Computed values

Compound, Symmetry, Method, Result
HfZr2TiCu2, P4mm, r2SCAN, states at the Fermi level per eV per atom of its element (Hf 5d) 0.38; states at the Fermi level per eV per atom of its element (Zr 4d) 0.60; states at the Fermi level per eV per atom of its element (Ti 3d) 0.62; states at the Fermi level per eV per atom of its element (Cu 3d) 0.069
Sc2AuZn3, Fmmm, r2SCAN, reflectance (450 nm) 46 %; reflectance (550 nm) 48 %; reflectance (633 nm) 58 %; reflectance (650 nm) 60 %